- monoclinic Cu₃GaAl₂Se₆ (space group C2, No. 5), (112̄) surface, terminated by 3 Se, with Ga₂Al, 3 Se and 3 Al beneath, from the bulk band edges: r2SCAN meta-GGA ionisation energy 5.28 eV
- tetragonal LiScO₂ (space group I4₁/amd, No. 141), substitutional C on the O site (C_O): r2SCAN with HSE06 band edges full width at half maximum of the emission band at 300 K for electron capture at charge +4 0.86 eV
- Ge, Bᵢ migration, 1+ charge state: RPA+ on HSE06's orbitals (remark: The program warned of gap_may_close) 3D migration barrier 0.42 eV
- β-PtI₂, (100) surface, I-terminated, with Pt, I and I beneath, from the bulk band edges: r2SCAN+rVV10 ionisation energy 5.68 eV
- baddeleyite-type HfO₂, complex formed by substitutional Mg on the Hf site and substitutional Sn on the Hf site (Mg_Hf–Sn_Hf): HSE06 hybrid DFT (remark: shallow levels aren't counted) lowest stable charge state q_min -4 e
- LiZnPO4 (space group Pna21), (100) surface, ending in LiZnO2 over O: r2SCAN meta-GGA filled surface-state position with respect to the VB maximum 0.37 eV, tensile surface stress τ averaged over in-plane directions -0.3 N/m
- SrY2O4 (space group Fd-3m), Zr on Y's site: r2SCAN with HSE06 band edges (remark: further charges may be stable) (+/0) defect level above the top of the valence band 4.73 eV, donor ionization energy (+/0) 0.54 eV
- monoclinic K₃Cd₂SbO₆ (space group C2/m, No. 12), substitutional N on the O site (N_O), on the 4i (0.27, 0, 0.69) site: r2SCAN with HSE06 band edges zero-phonon energy for hole capture at a centre of charge -1 2.10 eV, lattice reorganization energy λ (h⁺ capture, initial q = -1) 0.80 eV, average phonon energy for hole capture in charge state -1 44 meV, HR factor S, lower limit (h⁺ capture, charge state -1) 18.1, classical activation barrier to radiationless hole capture at a centre of charge -1 0.53 eV, vertical emission energy for radiative hole capture by the -1 state 1.31 eV